Calculated properties

When layered hexagonal (held flat) GaN with Ca on 25% of the cation sites and Sn on 25% of the cation sites (stress-free, one quasi-random Ga24Ca12Sn12N48 cell) is calculated with PBEsol (remark: not checked against measurements), the total energy difference with respect to the wurtzite phase is 212.9 meV per formula unit. When zincblende ZnS with 4.17% Mg cation substitution (σ = 0, single SQS configuration, Zn46Mg2S48) is calculated with PBEsol (remark: not checked against measurements), the total energy difference with respect to the wurtzite phase is -4.7 meV per formula unit. When cubic rocksalt (B1) AlN with gallium and lanthanum substituting 12.5% and 12.5% of the cations, respectively (σ = 0, single SQS configuration, Al36Ga6La6N48) is calculated with HSE06 on r2SCAN+rVV10 geometries (remark: the same calculation in r2SCAN+rVV10 missed its lab check), the total energy difference with respect to the wurtzite phase is 498.5 meV per formula unit. When AlN:Ga,Gd (8.33 and 8.33 cat%, respectively), layered hexagonal structure with the layers fixed flat (σ = 0, single SQS configuration, Al40Ga4Gd4N48) is calculated with HSE06 on r2SCAN+rVV10 geometries (remark: not checked against measurements), the total energy difference with respect to the wurtzite phase is 261.2 meV per formula unit. When cubic rocksalt (B1) AlN with calcium and tin substituting 12.5% and 12.5% of the cations, respectively (σ = 0, single SQS configuration, Al36Ca6Sn6N48) is calculated with r2SCAN (remark: the same calculation in r2SCAN+rVV10 missed its lab check), the total energy difference with respect to the wurtzite phase is 387.6 meV per formula unit. When layered hexagonal (held flat) Al0.67Sc0.33N with Ca on 2.08% of the cation sites and Si on 2.08% of the cation sites (stress-free, one quasi-random Al30Sc16SiCaN48 cell) is calculated with r2SCAN (remark: not checked against measurements), the total energy difference with respect to the wurtzite phase is 93.4 meV per formula unit. We ran HSE06 on r2SCAN+rVV10 geometries on cubic rocksalt (B1) Al0.75Sc0.25N with magnesium and silicon substituting 8.33% and 8.33% of the cations, respectively (σ = 0, single SQS configuration, Al28Sc12Si4Mg4N48) (remark: the same calculation in r2SCAN+rVV10 missed its lab check) and found that its total energy difference with respect to the wurtzite phase is 201.3 meV per formula unit. When Be/Ti co-doped zinc-blende AlN (25% Be and 25% Ti, as fractions of cation sites) (σ = 0, single SQS configuration, Al24Be12Ti12N48) is calculated with LDA (remark: not checked against measurements), the total energy difference with respect to the wurtzite phase is 75.8 meV per formula unit.